Calculated properties

Formula & Space group & System & Theory & Computed maximum gap around the Fermi energy [eV] & Computed gap between the highest occupied and lowest unoccupied levels [eV] \\
\hline
PbP$_2$O$_6$ & P2$_1$/c, #14 & - & HSE06 & 5.958 & 5.958 \\
Mg$_8$SiGe$_3$ & Pm$\bar{3}$m, #221 & Bi on the Ge site, substituted fraction x = 1/6 & HSE06 & 0.224 & 0.000 \\